We ran PBEsol on RbSr2Ca3 [P4/mmm] and found that its C33 is 16.43 GPa, its C44 is 9.04 GPa, its c-axis Drude plasma frequency is 2.060 eV, its direction-averaged ρλ is 29.16 10⁻¹⁶ Ω m², its ρλ figure of merit for c-axis transport is 35.08 10⁻¹⁶ Ω m² and its Poisson's ratio (Hill) is 0.266.
When TiHfSb [I4/mmm] is calculated with PBEsol, the C33 is 219.6 GPa, the C44 is 17.45 GPa, the Poisson's ratio (Hill) is 0.378, the longitudinal wave velocity of the polycrystalline aggregate is 4.004 km/s, the transverse sound velocity vt of the polycrystalline aggregate is 1.771 km/s and the Debye temperature from elastic constants is 218.8 K.
When ordered Mg1.5Zn0.5GeO4 [P-3m1] is calculated with PBEsol, the C33 is 325.0 GPa, the C44 is 53.55 GPa, the Poisson's ratio (Hill) is 0.329, the longitudinal wave velocity of the polycrystalline aggregate is 6.395 km/s, the transverse sound velocity vt of the polycrystalline aggregate is 3.225 km/s and the Debye temperature from elastic constants is 483.8 K.
We ran SOGGA11 on Na2RhO2F [P-3m1] and found that its C33 is 138.3 GPa, its C44 is 42.02 GPa, its Poisson's ratio (Hill) is 0.244, its longitudinal wave velocity of the polycrystalline aggregate is 5.880 km/s, its transverse sound velocity vt of the polycrystalline aggregate is 3.423 km/s and its Debye temperature from elastic constants is 491.9 K.
We ran rVV10 on Zr3Se4Te2 [P-3m1] and found that its C33 is 42.40 GPa, its C44 is 11.34 GPa and its Poisson's ratio (Hill) is 0.247.
When TiWSSe3 [P3m1] is calculated with GFN1-xTB (tight binding) (remark: doubtful: it relaxed to a cell whose proportions differ from the given one's by over 8%), the C33 is 89.11 GPa, the C44 is 18.67 GPa and the Poisson's ratio (Hill) is 0.261.
When AgF2H [P63/mmc] is calculated with PBEsol, the C33 is 70.47 GPa, the C44 is 3.29 GPa, the Poisson's ratio (Hill) is 0.473 and the longitudinal wave velocity of the polycrystalline aggregate is 3.349 km/s.
We ran PBEsol on TaPd2P2 [P-3m1] and found that its C33 is 233.7 GPa, its C44 is 57.46 GPa, its polarization-averaged intraband plasma energy is 5.141 eV, its unscreened plasma energy in the basal plane is 4.947 eV, its c-axis Drude plasma frequency is 5.508 eV and its direction-averaged ρλ is 11.28 10⁻¹⁶ Ω m².
When ordered Ba0.5Sr0.5F2 [P4/mmm] is calculated with PBEsol, the C33 is 113.4 GPa, the C44 is 28.23 GPa, the Poisson's ratio (Hill) is 0.309, the longitudinal wave velocity of the polycrystalline aggregate is 4.747 km/s, the transverse sound velocity vt of the polycrystalline aggregate is 2.498 km/s and the Debye temperature from elastic constants is 319.9 K.
When Ta2V3Ni [R-3m] is calculated with PBEsol, the C33 is 391.6 GPa, the C44 is 89.46 GPa, the polarization-averaged intraband plasma energy is 3.696 eV, the unscreened plasma energy in the basal plane is 3.743 eV, the c-axis Drude plasma frequency is 3.601 eV and the direction-averaged ρλ is 10.18 10⁻¹⁶ Ω m².
We ran r2SCAN on TaNiCo [P63/mmc] and found that its C33 is 434.8 GPa, its C44 is 36.41 GPa, its Poisson's ratio (Hill) is 0.392, its longitudinal wave velocity of the polycrystalline aggregate is 4.948 km/s, its transverse sound velocity vt of the polycrystalline aggregate is 2.086 km/s and its Debye temperature from elastic constants is 301.1 K.
When NaAg2TlCl6 [R3] is calculated with PBEsol, the C33 is 39.38 GPa, the C44 is 6.52 GPa, the Poisson's ratio (Hill) is 0.408, the longitudinal wave velocity of the polycrystalline aggregate is 3.094 km/s, the transverse sound velocity vt of the polycrystalline aggregate is 1.217 km/s and the Debye temperature from elastic constants is 141.8 K.
We ran PBEsol on Mg2NiAu3 [R-3m] and found that its C33 is 175.2 GPa, its C44 is 27.56 GPa, its Poisson's ratio (Hill) is 0.362, its longitudinal wave velocity of the polycrystalline aggregate is 3.896 km/s, its transverse sound velocity vt of the polycrystalline aggregate is 1.810 km/s and its Debye temperature from elastic constants is 235.1 K.
When Al2SbBi [I-42d] is calculated with r2SCAN, the C33 is 77.14 GPa, the C44 is 37.56 GPa, the Poisson's ratio (Hill) is 0.255, the longitudinal wave velocity of the polycrystalline aggregate is 4.148 km/s, the transverse sound velocity vt of the polycrystalline aggregate is 2.379 km/s and the Debye temperature from elastic constants is 251.0 K.
When Ca3BPO3 [P63/mmc] is calculated with PBEsol, the C33 is 101.9 GPa, the C44 is 36.13 GPa, the Poisson's ratio (Hill) is 0.228, the longitudinal wave velocity of the polycrystalline aggregate is 6.985 km/s, the transverse sound velocity vt of the polycrystalline aggregate is 4.145 km/s and the Debye temperature from elastic constants is 541.3 K.
When CaIr2SiSn [I4mm] is calculated with PBEsol, the C33 is 174.8 GPa, the C44 is 58.46 GPa, the Poisson's ratio (Hill) is 0.272, the longitudinal wave velocity of the polycrystalline aggregate is 4.578 km/s, the transverse sound velocity vt of the polycrystalline aggregate is 2.560 km/s and the Debye temperature from elastic constants is 319.6 K.